Simulation summary

compound, symmetry, system, functional, remark, average electron effective mass [m₀], expt.
monoclinic Bi2Te3, C2, -, HSE06+D3, -, 0.12, "Bi2Te3 (tetradymite, R-3m): electron mass 0.58 m_e (density-of-states)"
cubic Pb2AlNbO6, Fm-3m, +1.2% uniaxial strain along [110], GLLB-SC, -, 0.72, -
hexagonal CsY2TlTe4, P-6m2, +1.2% biaxial strain in the (0001) plane, PBEsol, -, 0.50, -
Nb2O5, P-1, -, r²SCAN+D3(BJ), doubtful, 1.56, Nb2O5 (phase not stated): electron mass 3 m_e (density-of-states)
trigonal KNaPH, P3m1, "+3% uniaxial strain along [11-20], other dimensions held", r²SCAN, -, 0.30, -
rhombohedral Hg2Mg3S4Se, R3m, -, PBEsol, -, 0.10, -
double perovskite Ba2YSbO6, -, +2.25% shear strain between [110] and [001], PBEsol, -, 0.41, -
monoclinic C12H8AgN5O3, C2, -, rVV10, -, 2.65, -